| Formula | Symmetry | Case | Theory | Result |
|---|---|---|---|---|
| Xe | P63/mmc, #194 | pressurized to 3 GPa | vdW-DF3-opt1 | softest optical mode frequency at q = 0 (negative if unstable) 40.92 cm⁻¹ |
| Pb6S5 | C2/m, #12 | - | PBEsol | softest optical mode frequency at q = 0 (negative if unstable) 31.15 cm⁻¹ |
| HfPtPdAu | I-4m2 | - | HSE06 | softest optical mode frequency at q = 0 (negative if unstable) 106.2 cm⁻¹ |
| CaO3Pd | P63mc, #186 | - | SevenNet-0 (machine-learned potential) | softest optical mode frequency at q = 0 (negative if unstable) -204.5 cm⁻¹ |
| SrLaPt2Ga2 | P-3m1 | - | PBEsol | softest optical mode frequency at q = 0 (negative if unstable) 57.22 cm⁻¹; phonon-limited in-plane resistivity ρab at 300 K 23.25 uOhm cm; c-axis electron-phonon resistivity at 300 K 51.24 uOhm cm; EPC constant λ 0.486; electron mean free path at 300 K 5.620 nm |
| LiPSr | P-6m2, #187 | +2.4% biaxial (11-20) strain at constant perpendicular cell length | AM05 | softest optical mode frequency at q = 0 (negative if unstable) 107.8 cm⁻¹ |
| Co2W | Cmcm, #63 | - | r²SCAN | softest optical mode frequency at q = 0 (negative if unstable) 112.9 cm⁻¹ |
| Ca3Cu2Mg2P4 | P-3m1, #164 | - | MACE-MPA-0 (machine-learned potential) | softest optical mode frequency at q = 0 (negative if unstable) 74.58 cm⁻¹ |